PBE+D3(BJ) run on VPtSe4 [P2/m] finished: mean distance from the Se site to its 3 nearest neighbours = 2.516 Å
PBEsol run on TiMo2SnSe8 [C2/m] finished: mean distance from the Se site to its 3 nearest neighbours = 2.587 Å
PBE+D3(BJ) run on NbPt2Se6 [C2/m] finished: mean distance from the Se site to its 3 nearest neighbours = 2.558 Å
rev-vdW-DF2 run on CrPtSe4 [P2/m] finished: mean distance from the Se site to its 3 nearest neighbours = 2.519 Å
LDA run on ZrGe2SiSe8 [C2/m] finished: mean distance from the Se site to its 3 nearest neighbours = 2.562 Å
PBEsol run on ZrTiSe4 [P2/c] finished: mean distance from the Se site to its 3 nearest neighbours = 2.583 Å
PBE+D3(BJ) run on TaSnSe4 [P2/m] finished: mean distance from the Se site to its 3 nearest neighbours = 2.683 Å
rev-vdW-DF2 run on HfPdSe4 [P2/m] finished: mean distance from the Se site to its 3 nearest neighbours = 2.619 Å
LDA run on HfNbV2Se8 [P2/m] finished: mean distance from the Se site to its 3 nearest neighbours = 2.510 Å
PBEsol run on BaSeO3 [P2_1/m] finished: mean distance from the Se site to its 3 nearest neighbours = 1.719 Å
PBE+D3(BJ) run on TaPtSe4 [P2/m] finished: mean distance from the Se site to its 3 nearest neighbours = 2.573 Å
r2SCAN+D3(BJ) run on HfZr2SnSe8 [Cm] finished: mean distance from the Se site to its 3 nearest neighbours = 2.692 Å